Calculations on the reaction HCOOH* → CHOH* + O* on Mo(110) precovered with 3.6 PF3 per nm² (1.12 nm² cell) with harmonic transition-state theory on optB88-vdW//rev-vdW-DF2 (remark: the same calculation in rev-vdW-DF2 missed its lab check on clean surfaces' barriers) yield a log10(k1/s⁻¹), forward step, T = 200 °C of 9.9, a log10(k1/s⁻¹), forward step, T = 300 °C of 10.5, a log10(k1/s⁻¹), forward step, T = 400 °C of 10.9 and a log₁₀(k_−1/s⁻¹), reverse step, per site with θ = 1 for each reacting adsorbate, T = 300 °C of -1.2.
With harmonic transition-state theory on rev-vdW-DF2, we obtain for the elementary step CH3CH2I* → C2H5* + I* on Cl-covered Rh(111) with 6.0 preadsorbed Cl atoms per nm² (simulation cell of 1.01 nm² in the surface plane) (remark: this method missed its lab check on clean surfaces' barriers) a log10(k1/s⁻¹), forward step, T = 200 °C of 3.3, a log10(k1/s⁻¹), forward step, T = 300 °C of 4.9, a log10(k1/s⁻¹), forward step, T = 400 °C of 6.0 and a log₁₀(k_−1/s⁻¹), reverse step, per site with θ = 1 for each reacting adsorbate, T = 300 °C of -1.2.
Calculations on the step IrH(CO)4* + O* → IrH(CO)3* + CO2* on Ir(111) with a preadsorbed O coverage of 7.4 nm⁻² (simulation cell of 1.61 nm² in the surface plane) with harmonic transition-state theory on RPBE//rev-vdW-DF2 (remark: an adsorbed state may be short-lived; the barrier may be too low, as DFT didn't follow the whole path; DFT didn't follow the whole path; an earlier saddle may be higher; may be too fast, as any rise to the separated fragments isn't counted) yield a log10 of the forward reaction rate per site in s⁻¹ at unit coverages and 200 °C of 4.1, a log10 of the forward reaction rate per site in s⁻¹ at unit coverages and 300 °C of 5.6 and a log10 of the forward reaction rate per site in s⁻¹ at unit coverages and 400 °C of 6.6.
Calculations on the reaction Al(C2H5)(Cp)* → Al(C2H5)* + (Cp)* on Al-terminated NiAl(100) with harmonic transition-state theory on rev-vdW-DF2 (remark: this method missed its lab check on barriers; an adsorbate's ring lies on the surface, and has nearly left its metal) yield a log10(k1/s⁻¹), forward step, T = 200 °C of 9.3, a log10(k1/s⁻¹), forward step, T = 300 °C of 10.0 and a log10(k1/s⁻¹), forward step, T = 400 °C of 10.6.
Calculations on the reaction Ru(hfac)2(CO)2* → Ru(CF3C(O)CC(CF3)O)(hfac)(CO)2* + H* on Ru(0001) precovered with 3.8 CO per nm² (1.59 nm² cell, hfac: hexafluoroacetylacetonate) with harmonic transition-state theory on RPBE//rev-vdW-DF2 (remark: the barrier may be too high, as the path starts above the reactants' lowest state; may be too fast, as any rise to the separated fragments isn't counted; the reactant is unbound in this method, so this means little) yield a log10(k1/s⁻¹), forward step, T = 200 °C of -11.3, a log10(k1/s⁻¹), forward step, T = 300 °C of -7.2 and a log10(k1/s⁻¹), forward step, T = 400 °C of -4.2.
With harmonic transition-state theory on rev-vdW-DF2, we obtain for the reaction Ru(acac)2(CO)2* → Ru(acac)2(CO)* + CO* on Al/Ru-terminated RuAl(110) (acac: acetylacetonate) (remark: this method missed its lab check on barriers) a log10(k1/s⁻¹), forward step, T = 200 °C of 8.2, a log10(k1/s⁻¹), forward step, T = 300 °C of 9.2, a log10(k1/s⁻¹), forward step, T = 400 °C of 9.9, a log₁₀(k_−1/s⁻¹), reverse step, per site with θ = 1 for each reacting adsorbate, T = 300 °C of -3.9 and a log10 γ at 300 °C, γ = reaction probability per gas-surface collision of 0.0.
With harmonic transition-state theory on rev-vdW-DF2, we obtain for the reaction Cu(acac)2* → Cu(acac)* + acac* on Al-terminated θ-CuAl2(001) (acac: acetylacetonate) (remark: this method missed its lab check on barriers; the surface itself rearranges; the saddle has no imaginary mode on a rigid slab; it probably has a faster way to split; an earlier saddle may be higher) a log10(k1/s⁻¹), forward step, T = 200 °C of 8.3, a log10(k1/s⁻¹), forward step, T = 300 °C of 9.1 and a log10(k1/s⁻¹), forward step, T = 400 °C of 9.7.
Calculations on the elementary step CHOH* → HCO* + H* at the Hf/N-terminated (100) surface of HfN with harmonic transition-state theory on RPBE//rev-vdW-DF2 yield a log10(k1/s⁻¹), forward step, T = 200 °C of 6.6, a log10(k1/s⁻¹), forward step, T = 300 °C of 7.6, a log10(k1/s⁻¹), forward step, T = 400 °C of 8.3 and a log₁₀(k_−1/s⁻¹), reverse step, per site with θ = 1 for each reacting adsorbate, T = 300 °C of -6.0.
With harmonic transition-state theory on rev-vdW-DF2, we obtain for the elementary step SiI2N(CH3)2* → N(CH3)2* + SiI2* over Mo/Si-terminated MoSi2(110) (tetragonal phase) (remark: this method missed its lab check on barriers; an adsorbate has partly split; the barrier may be far too high, as the path may not begin at the reactant's lowest pose) a log10(k1/s⁻¹), forward step, T = 200 °C of -0.4, a log10(k1/s⁻¹), forward step, T = 300 °C of 1.9 and a log10(k1/s⁻¹), forward step, T = 400 °C of 3.4.